Calculated properties

r²SCAN gives Ni at the coincidence interface of Cu(111) with Ta-terminated trigonal Ta2N(0001) (substituting on the most compressed Cu site, one solute atom per 0.72 nm², matched at 13:9 surface cells, rotated by 13.9°, Ta2N strained by -1.2% and -1.2%) (remark: not checked against measurements; an idealized interface, with no sites tried inside the Ta2N) an impurity segregation energy with respect to the substitutional position in bulk Cu (negative = attractive) of -0.13 eV.